First-principles data

When the titanium ruthenium oxide TiRuO4 (space group P-421m, tetragonal) ((100) plane strained biaxially by -0.5%) is calculated with DFT-PBEsol, the V/N is 10.3 Å³/atom.
When the cobalt nickel silicide Co4NiSi10 (space group I4/mmm, tetragonal) is calculated with PET-OMat-S (machine-learned potential), the lowest optical phonon frequency at Γ (imaginary shown as negative) is 95.44 cm⁻¹.
We ran DFT-PBE on the molybdenum chromium oxide MoCrO4 (space group Cmm2, orthorhombic) ([100] axis strained uniaxially by -1%) and found that its cell parameter a is 6.483 angstrom, its cell length b is 6.739 angstrom, its lattice constant c is 2.883 angstrom, its density is 5.589 g/cc, its average distance from each atom to its closest neighbor is 1.941 angstrom and its shortest O–neighbor distance in the first coordination shell is 1.919 angstrom.
When cubic ZrN is calculated with DFT-PBE, the cell parameter a is 4.594 angstrom, the density is 7.210 g/cc and the average distance from each atom to its closest neighbor is 2.297 angstrom. Experiment gives ZrN (Fm-3m) a = 4.61 Å (rock salt) and a density of 7.32 g/cm³ (theoretical density).
We ran DFT-PBE on the strontium ruthenium niobium oxide Sr2RuNbO6 (space group I4/m, tetragonal) ((001) plane strained biaxially by +2.25%) and found that its density of electronic states g(E) within roughly 0.2 eV on either side of the Fermi level is 0.337 states/eV per atom, its spin polarization near the Fermi level is -85.46 %, its largest atomic spin magnetic moment is 0.769 μB, its ΔE vs. the undeformed cell is 11.56 meV atom⁻¹ and its mean in-plane stress (negative in compression) is 6.520 GPa.
When intermetallic TiVW (space group Imma, orthorhombic) is calculated with DFT (LDA), the density of electronic states g(E) within roughly 0.2 eV on either side of the Fermi level is 1.208 states/eV per atom.
We ran PET-OMat-S (machine-learned potential) on the indium gallium aluminum phosphide InGaAlP3 (space group P3m1, trigonal) and found that its lowest optical phonon frequency at Γ (imaginary shown as negative) is 58.14 cm⁻¹.
When hcp Pt is calculated with DFT-PBE, the density of electronic states g(E) within roughly 0.2 eV on either side of the Fermi level is 1.942 states/eV per atom and the ⟨v_F⟩ is 3.635 10⁵ m/s.
We ran DFT-PBE on W2TeO9 (space group Cmmm) (+4.5% shear strain between [001] and [010]) and found that its ΔE vs. the undeformed cell is 5.819 meV atom⁻¹ and its σ_shear is 2.726 GPa.
We ran vdW-DF on the niobium vanadium oxide Nb3VO8 (space group Cmmm, orthorhombic) ([010] axis strained uniaxially by -3%) (remark: not the ground state) and found that its total magnetic moment per atom is 0.29 Bohr magnetons per atom.
We ran DFT-HSE06 on Cd3ZnS3Se (space group R3m) (+2.4% biaxial strain in the (10-10) plane, other dimensions held) and found that its calculated minimum direct band gap is 1.970 eV.
When the lutetium indium nitride Lu3InN4 (space group C2/c, monoclinic) is calculated with r²SCAN+rVV10, the hole effective mass (harmonic mean over directions) is 0.488 m_0.